Compound & Space group & System & Method & Remark & Result \\
\hline
amorphous Ga-Zn oxide (Ga:Zn = 5:1) & - & Ga atom (bonded to 4 O; 2.87 Å from the defect) at an O vacancy holding two H (charge +2; as one H on metal and a hydroxyl; the missing O was bonded to 2 Ga and 1 Zn; nearest metals Ga at 1.8 Å, Ga at 2.1 Å, Zn at 2.5 Å, Ga at 2.9 Å and Ga at 3.1 Å) & r2SCAN & not checked against measurements; a learned potential made the glass; without the cell's charged background, about 0.2 eV higher per unit of positive charge; with the core hole its sign may differ & initial-state Ga 1s binding energy relative to the average for gallium in the defect-free film 0.18 eV; initial-state gallium 1s core-electron binding energy minus that of the same atom without the defect 0.15 eV \\
Al-substituted polar orthorhombic ZrO$_2$ with Al on 12.5% of cation sites and 3.12% of the O sites vacant to compensate it & - & lattice-matched to the polar phase's (111) plane under 0% biaxial strain, own minimum-energy orientation, cation disorder from a single Zr$_{28}$Al$_4$O$_{62}$ SQS & LDA & not checked against measurements; the polar phase is strongly distorted; the best-oriented polar phase is strongly distorted & energy relative to the polar orthorhombic Pca2_1 film 0.0 meV per formula unit \\
beta-gallia & - & substitutional Hg impurity at the Ga site, charge +1, spin 1, on the Ga site with 6 O at a mean 2.00 Å, about Cs symmetry, nucleus: Hg with 6 O at 2.09 to 2.20 Å, part of the defect and with the most spin & PBEsol on HSE06 geometries & the isotropic part lacks core polarization & ¹⁹⁹Hg isotropic hyperfine parameter a -653 MHz; anisotropic ¹⁹⁹Hg hyperfine constant b (A∥ = a + 2b) -16.3 MHz \\
In-Ga-Zn oxide (amorphous, 1:2:1 metal atomic ratio) & - & In atom (bonded to 6 O; 2.67 Å from the defect) at interstitial H (charge +1; as a hydroxyl; nearest metals Ga at 2.5 Å, In at 2.7 Å, In at 3.0 Å, Zn at 3.0 Å and Ga at 3.1 Å) & r2SCAN & not checked against measurements; a learned potential made the glass; without the cell's charged background, about 0.2 eV higher per unit of positive charge; with the core hole its sign may differ & initial-state In 1s binding energy relative to the average for indium in the defect-free film -0.03 eV; initial-state indium 1s core-electron binding energy minus that of the same atom without the defect 0.40 eV \\
Pca2₁ ZrO$_2$ with Ge on 6.25% and Ti on 6.25% of the cation sites & - & fully relaxed Zr$_{28}$Ge$_2$Ti$_2$O$_{64}$ supercell, one special quasi-random structure & PBEsol & not checked against measurements; the polar phase is strongly distorted & lattice parameter a 5.278 Å; lattice parameter b 5.008 Å; c-axis lattice constant 5.047 Å \\
Σ5 (210)[001] symmetric tilt GB in CsCl-type RuAl with W on Ru sites & - & with 0.84 solute atoms per square nanometre & LAK + Landauer transport & the same calculation in r2SCAN missed its lab check on pure metals' clean boundaries; may not be converged & solute contribution to the specific grain boundary resistance 0.25 fΩ m²; RA 2.20 fΩ m²; mean electron reflection probability 74.5 %; Landauer conductance divided by cross-sectional area 0.3384 ×10¹⁵ S/m² \\
OC(O)CHCO/Pt(111) adsorption system & - & - & r2SCAN+rVV10//rev-vdW-DF2 & the same calculation in rev-vdW-DF2 missed its lab check & ΔE$_f$ (vs. H$_2$O(g), CH$_4$(g), H$_2$(g)) 5.44 eV \\
trigonal ditantalum carbide (Ta$_2$C) & #164 & Sn impurity, element-rich limits at μ$_i$ = μ$_i$(pure element) or where a vacancy formation energy reaches zero, other compounds neglected & r2SCAN & this method missed its lab check & activation energy for Ta-vacancy-mediated diffusion at equilibrium under Ta-rich conditions, referenced to the most stable site 8.53 eV; C-rich equilibrium activation enthalpy of diffusion via V_Ta, with its most stable site as the zero of energy 7.43 eV \\
S diffusion along the coherent interface of Cu(111) with two sheets of h-BN & - & 1:1 surface unit cells, twist angle 0°, in-plane strain in BN of 0.7% and 0.7% & r2SCAN+rVV10 & the same calculation in r2SCAN missed its lab check; an idealized interface & activation energy for diffusion along [$\bar{1}$01] (including any defect formation energy) 1.11 eV; activation energy for diffusion along [1$\bar{2}$1] (including any defect formation energy) 1.11 eV; activation energy difference relative to bulk diffusion, along the easiest direction -0.48 eV; lowest grain-boundary diffusion activation energy relative to bulk, including the segregation energy -2.01 eV \\
amorphous SiC:H dielectric whose H atomic fraction is 42% (represented by Si$_{40}$C$_{44}$H$_{60}$) & - & reaction Si-C + CH3OH → Si-OCH3 + H-C of one molecule with one Si-C bond, at a representative 1.89 Å Si–C bond, with the attacked Si coordinated by 4 C, and the leaving C by 2 H and 2 Si at 105°, 107° and 115° to that bond & transition-state theory on r2SCAN+rVV10 & not checked against measurements; the glass is a bond-switching model; may be several orders of magnitude too high; the highest of 2 saddles; rough, as the saddle's unstable mode wasn't resolved; a higher saddle may lie on the way; no tunnelling or back reaction & log10 of the rate constant in s⁻¹ from the pre-reaction complex at 25 °C -41.6; log10 of the number of reactions per bond per second at 25 °C when equilibrated with the gas at 1 bar -53.1 \\
antiparallel-stacked GaTe bilayer (GaSe structure) in AbbA/BaaB stacking & - & site order: bottom to top, uppercase = anion & optB86b-vdW & not checked against measurements & interlayer shear mode of rigid layers 12.0 cm⁻¹; out-of-plane rigid-layer mode frequency 22.0 cm⁻¹ \\
tetragonal tantalum trialuminide (TaAl$_3$) & #139 & TiAl3-type (D022) structure, pulled in tension along [001] under a constant hydrostatic pressure of 8 GPa, other stresses allowed to relax, with stress and strain zeroed at the pressurized state & r2SCAN & past the first instability in r2SCAN & transverse strain ε$_⊥$ orthogonal to [100] and the load under an applied tensile strain of 32.5% -2.7 % \\
intermediate on the aqueous H2O2 oxidation pathway for the Al-Sb bond of the AlCl2(H2O)-SbH2 cluster representing AlSb & - & 3 further explicit waters, etchant at 1 mol/L, multistep oxidation; at this point: with the bond whole and a new group other than water on the metal & ωB97M-V/SMD//B3LYP-D4 & - & WBI(Al–Sb_leaving) 0.84; IAO charge on the central Al atom 0.92 e; IAO-derived partial atomic charge on the Sb being displaced -0.05 e \\
bare monoclinic HfO2(-111) & - & one impact of a neutral 25 eV O atom, incident along the normal, aimed at a point 0.1 Å from the highest Hf atom, on a line that passes 1.69 Å from O at the top and 0.10 Å from Hf 0.9 Å below the top, slab at 0 K, at the moment of the greatest force on the projectile & r2SCAN & not checked against measurements; one trajectory, not a mean & PE vs. resting slab + distant projectile 22.47 eV \\
bare β-Si3N4(0001) & - & C atom (bonded to 2 H, N and C; C-N 1.46 Å, C-C 1.53 Å; one of 3 alike) of intact adsorbed Zr(NEtMe)4, coverage 0.67 per nm² & HSE06 ΔSCF on r2SCAN+rVV10 geometries & not checked against measurements; the surface is metastable, as it has a lower form; partly dissociated, with a bond stretched by over 18% & ΔBE C 1s vs. C bonded to 2 H, N and C in Zr(NEtMe)4(g) 0.56 eV \\
halite-structure MgO with 2 Ga plus 2 Li on the Mg sublattice, 16 formula units per cell & - & lowest-energy ordering found, stress-free, P4/mmm symmetry, pseudocubic a ≤ b ≤ c, single-domain clamped crystal at 0 K & LDA & not checked against measurements; r2SCAN+rVV10 misses the rise in permittivity seen in real (Be,Mg)O films & large-signal permittivity along a over ±1 MV/cm 12.9; field-induced polarization along a at 1 MV/cm 1.05 μC cm⁻²; energy-storage density W at E = 1 MV/cm (E ∥ a) 0.53 J/cm³ \\
initially bare Co(0001), after adsorbing 19.0 Cl per nm² & - & removal of one surface atom as CoCl2(g), 0.63 nm² cell & r2SCAN+rVV10 & not checked against measurements; a lower structure may exist; a rebuilt layer, which a real surface needn't reach; an upper bound; may include the layer's own relaxation & removal energy of the most easily removed site found, with surface species providing any ligands 2.12 eV \\
NiCp(NO) adsorbed on Al-terminated Ni2Al3(10-11) & - & - & rev-vdW-DF2 & this method missed its lab check; some starts fell apart, so it may be short-lived & E$_{ad}$ (negative = bound) -3.24 eV; ΔE$_{form}$, energy zero set by solid Ni and CH$_4$, NH$_3$, H$_2$O and H$_2$ gases 5.95 eV \\
single interstitial Co atom in a-Al$_3$O$_3$N & - & total charge +3, E$_F$ halfway between the band edges, sample mean over cells with the metal at each cell's lowest-energy site & r2SCAN+rVV10 on r2SCAN geometries & not checked against measurements; a learned potential made the glass & solution energy with respect to elemental bulk Co 3.66 eV; solution energy relative to a free cobalt atom -1.24 eV \\
the reactant complex of the gas-phase protolysis PtF6 + CH3OH → Pt(CH3O)F5 + HF & - & triplet & r2SCAN-D4//ωB97X-D3(BJ) & not checked against measurements; strong spin-orbit coupling is left out & H − H(separated reactants) at 298 K -100.4 kJ/mol \\
amorphous Ga-Zn mixed oxide with a molar Ga-to-Zn ratio of 1:2 & - & Zn atom (bonded to 4 O; to 5 O without the defect; 3.90 Å from the defect) at an O vacancy holding one H (charge +1; as H on metal; the missing O was bonded to 1 Ga and 3 Zn; nearest metals Ga at 1.8 Å, Zn at 2.0 Å, Zn at 2.3 Å, Zn at 3.1 Å and Ga at 3.4 Å) & LAK on r2SCAN geometries & such values missed their lab check; a learned potential made the glass; includes a lasting rearrangement of the glass & C_Q(⁶⁷Zn) -17.1 MHz \\
monoclinic zirconium oxide & #14 & substitutional C impurity at the O site adjacent to a substitutional C impurity at the O site, charge +1, at a 3-fold site of O, C1 symmetry, local vibrational mode: the only one, mainly a stretch of C-C & r2SCAN & - & proportion of the vibrational mode's kinetic energy carried by the other atom of the defect's C pair 0.51; kinetic energy distribution (KED) fraction for one of the two C atoms in the defect 0.49 \\
gaseous GaMe2(NHtBu) & - & name: (tert-butylamido)dimethylgallium & G0W0@ωB97X-D3(BJ)//ωB97X-D3(BJ) & not checked against measurements & binding energy of occupied level 14, counted from the highest, with levels of like energy grouped 18.2 eV; binding energy of occupied level 15, counted from the highest, with levels of like energy grouped 21.7 eV; binding energy of occupied level 16, counted from the highest, with levels of like energy grouped 22.2 eV; binding energy of occupied level 17, counted from the highest, with levels of like energy grouped 23.6 eV; binding energy of occupied level 18, counted from the highest, with levels of like energy grouped 25.2 eV; binding energy of occupied level 19, counted from the highest, with levels of like energy grouped 25.3 eV \\
CoSi$_2$(111) (bare, Si-Co-Si termination) & - & F atom (bonded to Mo, and to Si of the surface; one of 3 alike) of intact adsorbed MoF6, adsorbed at a surface density of 0.91 × 10¹⁴ per cm² & PBEsol ΔSCF on r2SCAN+rVV10 geometries & not checked against measurements; partly dissociated, with a bond stretched by over 18%; at best metastable, as a reacted form is lower & F 1s BE shift (after adding the work function of the surface without adsorbates, reference: F attached to Mo in MoF$_6$ vapor) -2.15 eV \\